- amorphous oxide with a metal composition of In:Ga:Zn = 3:1:2, O atom (neighbours Ga at 1.81 Å (which has 4 O), Zn at 1.90 Å (5 O), In at 2.23 Å (6 O); 3.4 Å from the defect) at an O vacancy (charge 0; the missing O was bonded to 2 In and 1 Ga; nearest metals In at 1.7 Å, In at 2.3 Å, Ga at 2.4 Å, Ga at 3.1 Å and Zn at 3.5 Å), 1 eV broadening, energy scale calibrated to ZnO's measured peak: r²SCAN with a full core hole (remark: such values missed their lab check; a learned potential made the glass; it may ionize in a larger cell) photon energy at which the O K-edge absorption cross section first reaches 0.25 Mb 531.88 eV, E$_{centroid}$ (O K-edge XAS, 528–548 eV) 538.81 eV, location of the 1st of 3 maxima in the O K-edge absorption cross-section 535.1 eV, O K-edge NEXAFS peak energy (2nd peak out of 3) 538.4 eV, hν at O K-edge XAS peak 3 of 3 546.6 eV